1. CdBe2Se3 (space group Fdd2), electrons: r²SCAN + SOC Seebeck coefficient at 600 K (doping 1e+18 per cm³) -434 μV/K, Seebeck coefficient at 600 K (doping 1e+19 per cm³) -250 μV/K, Seebeck coefficient at 600 K (doping 1e+20 per cm³) -121 μV/K
2. magnesium indium telluride (MgIn2Te4) (space group No. 111): r²SCAN and r²SCAN+rVV10 (remark: signs depend on the cell's orientation) electrons' part of the Pockels coefficient (r41) -4.78 pm/V, electrons' part of the Pockels coefficient (r63) -4.62 pm/V
3. zinc nitride (Zn3N2) (space group No. 206): r²SCAN mean on site force constant (Zn) 134 N/m, mean on site force constant (N) 183 N/m
4. O4SbSc (space group No. 65): r²SCAN rms displacement at 298 K (Sc, a) 0.063 Å, rms displacement at 298 K (Sc, b) 0.069 Å, rms displacement at 298 K (Sc, c) 0.054 Å, rms displacement at 298 K (Sb, a) 0.048 Å, rms displacement at 298 K (Sb, b) 0.061 Å, rms displacement at 298 K (Sb, c) 0.045 Å
5. TaCr2 (space group Fd-3m), at 600 K: r²SCAN median free path (heat carriers) 58 nm, median speed (heat carriers) 2.6 km/s, median lifetime (heat carriers) 20 ps
6. BaK4O9Si3 (space group No. 40): HSE06 electronic permittivity 2.50, refractive index 1.58, birefringence 0.004, reflectance below the gap 0.051, electronic polarisability 21.6 Å³ per formula unit
7. CoCuF4 (space group No. 65): r²SCAN+U volume 11.4 Å³/atom
8. CoMn2Ti2S8 (space group C2/m), at 300 K: r²SCAN cubic forces at classical thermal displacements percent of harmonic 19, four phonon percent of heat carrying phonons scattering 6, tunnelling percent of conductivity 13
9. NdBO3 (space group P-1), at 300 K: r²SCAN lattice thermal conductivity (a) 2.9 W/(m K), lattice thermal conductivity (b) 2.8 W/(m K), lattice thermal conductivity (c) 3.0 W/(m K)
10. Ni2HfSb (space group P63/mmc): PBEsol + SOC root mean square Fermi speed 0.30 ×10⁶ m/s, coupling weighted logarithmic mean phonon energy 14 meV, coupling weighted root mean square phonon energy 16 meV, lambda times mean square phonon energy 110 meV², phonon energy below which half of lambda lies 13 meV, highest phonon energy 31 meV
11. Cl2Hg3O2 (space group No. 14): HSE06 + SOC undoped Seebeck coefficient with scattering by density of states (900 K) -698 μV/K
12. gadolinium oxyorthosilicate (Gd2SiO5) (space group No. 15), at a temperature of 300 K: r²SCAN lattice thermal conductivity 3.1 W/(m K), isotopically pure lattice thermal conductivity 3.1 W/(m K), lattice thermal conductivity in 100 nm grains 2.2 W/(m K), lattice thermal diffusivity 1.4 mm²/s, isochoric heat capacity 2.20 MJ/(m³ K), heat capacity weighted anharmonic linewidth percent of frequency 2.0 [experimental value: Gd2SiO5 (monoclinic P, P21/c): thermal conductivity = 3 W/(m K) (single crystal)]